DFT results

r2SCAN+rVV10 gives Re(0001) in contact with MoSi$_{2}$(110) (molybdenum disilicide type) a reversible work per unit area to separate the interface into two free surfaces of 5.24 J m-2, an interfacial work of adhesion (bounded above by 2γ of the metal) of 5.24 J m-2, an angle of contact of 51 deg and an interfacial distance of 2.18 Å.
r2SCAN+rVV10 gives cubic GaP(110) on top of rhombohedral RbNdSe$_{2}$(10$\bar{1}$4) a work per unit area to separate the interface into two free surfaces of 0.36 J m-2, a shortest nearest-neighbor distance across the interface of 2.56 Å and an interfacial dipole of 1.07 eV.
r2SCAN+rVV10 gives Amm2 BaTiO3(100) on P42/nmc Zn3P2(001) a work per unit area to separate the interface into two free surfaces of 0.95 J m-2, a shortest nearest-neighbor distance across the interface of 1.95 Å and an interfacial dipole of -2.32 eV.
r2SCAN+rVV10 predicts that F-43m CdTe(110) on C2/c ZrMo2O8(001) has a work per unit area to separate the interface into two free surfaces of 0.36 J m-2, a shortest nearest-neighbor distance across the interface of 2.27 Å and an interfacial dipole of -0.62 eV.
r2SCAN+rVV10 predicts that Pnnm PtO2(110) on F-43m CuCl(110) has a work per unit area to separate the interface into two free surfaces of 1.17 J m-2, a shortest nearest-neighbor distance across the interface of 1.86 Å and an interfacial dipole of 2.35 eV.
r2SCAN+rVV10 predicts that cubic Co$_{2}$MnAl(110) on top of cubic Rh(110) has a work per unit area to separate the interface into two free surfaces of 4.87 J m-2, a shortest nearest-neighbor distance across the interface of 2.51 Å and a CPD of 0.48 eV.
r2SCAN+rVV10 predicts that cubic Nb$_{3}$Sn(110) on top of orthorhombic Ca$_{2}$Ga$_{2}$O$_{5}$(010) (remark: this method failed a lab check: work of separation) has a work per unit area to separate the interface into two free surfaces of 3.16 J m-2.
r2SCAN+rVV10 predicts that F-43m InAs(100) on P63/mmc SrCuAs(10-10) has a work per unit area to separate the interface into two free surfaces of 0.79 J m-2, a shortest nearest-neighbor distance across the interface of 2.33 Å and an interfacial dipole of 0.49 eV.
r2SCAN+rVV10 predicts that bilayer GaGeTe (remark: this method failed a lab check: work of separation) has an energy per unit area required to separate the layers of 0.254 J m-2.
r2SCAN+rVV10 predicts that cubic Cu(111) on top of cubic Co$_{2}$MnSn(111) has a work per unit area to separate the interface into two free surfaces of 3.62 J m-2, a shortest nearest-neighbor distance across the interface of 2.24 Å and a CPD of 0.96 eV.
r2SCAN+rVV10 gives cubic TiRu(110) on top of cubic NdHg(110) a work per unit area to separate the interface into two free surfaces of 2.87 J m-2, a shortest nearest-neighbor distance across the interface of 2.67 Å and a CPD of 1.09 eV.
r2SCAN+rVV10 predicts that P-4m2 AlInAs2(001) [zincblende (100)] on C2/c Li3TaO4(001) has a work per unit area to separate the interface into two free surfaces of 0.85 J m-2, a shortest nearest-neighbor distance across the interface of 2.15 Å and an interfacial dipole of 0.56 eV.
r2SCAN+rVV10 predicts that cubic Y$_{2}$C$_{3}$(110) on top of orthorhombic Au$_{2}$O$_{3}$(110) (remark: this method failed a lab check: work of separation) has a work per unit area to separate the interface into two free surfaces of 6.77 J m-2.
r2SCAN+rVV10 predicts that cubic LaS(100) on top of cubic YP(100) has a work per unit area to separate the interface into two free surfaces of 1.86 J m-2, a shortest nearest-neighbor distance across the interface of 2.90 Å and a CPD of -1.91 eV.
r2SCAN+rVV10 gives Pm-3m TiIr3(110) on I4/mmm WSi2(001) a work per unit area to separate the interface into two free surfaces of 5.66 J m-2, a shortest nearest-neighbor distance across the interface of 2.19 Å and a CPD of 0.19 eV.
r2SCAN+rVV10 gives cubic Na$_{2}$S(110) on top of orthorhombic BaBr$_{2}$(100) a work per unit area to separate the interface into two free surfaces of 0.49 J m-2, a shortest nearest-neighbor distance across the interface of 2.64 Å and an interfacial dipole of -1.01 eV.
r2SCAN+rVV10 predicts that cubic Al(100) on top of rhombohedral KNdS$_{2}$(10$\bar{1}$4) (remark: this method failed a lab check: work of separation) has a work per unit area to separate the interface into two free surfaces of 0.60 J m-2.
r2SCAN+rVV10 gives cubic NdCd(110) on top of cubic ZrRu(110) a work per unit area to separate the interface into two free surfaces of 2.78 J m-2, a shortest nearest-neighbor distance across the interface of 2.84 Å and a CPD of -0.80 eV.
r2SCAN+rVV10 predicts that cubic CoAl$_{2}$O$_{4}$(110) on top of orthorhombic LaGaO$_{3}$(100) has a work per unit area to separate the interface into two free surfaces of 3.15 J m-2, a shortest nearest-neighbor distance across the interface of 1.82 Å and an interfacial dipole of 0.74 eV.
r2SCAN+rVV10 predicts that hexagonal CrSb(0001) on top of monoclinic CaTiSiO$_{5}$(100) (remark: this method failed a lab check: work of separation) has a work per unit area to separate the interface into two free surfaces of 1.39 J m-2.
r2SCAN+rVV10 gives Ni(001) in contact with Nb$_{2}$O$_{5}$(110) (B-type pentoxide type) (remark: this method failed a lab check: a work of adhesion's change between two substrates) a reversible work per unit area to separate the interface into two free surfaces of 1.58 J m-2, an interfacial work of adhesion (bounded above by 2γ of the metal) of 1.58 J m-2 and an angle of contact of 117 deg.
r2SCAN+rVV10 predicts that hexagonal YSi$_{2}$(10$\bar{1}$1) on top of orthorhombic Si$_{2}$N$_{2}$O(110) (remark: this method failed a lab check: work of separation) has a work per unit area to separate the interface into two free surfaces of 1.51 J m-2.
r2SCAN+rVV10 predicts that monoclinic ZrTe$_{3}$(10$\bar{1}$) on top of cubic GaN(110) (remark: this method failed a lab check: work of separation) has a work per unit area to separate the interface into two free surfaces of 0.67 J m-2.
r2SCAN+rVV10 gives a bilayer of PtTe$_{2}$ (remark: this method failed a lab check: work of separation) an energy per unit area required to separate the layers of 0.385 J m-2.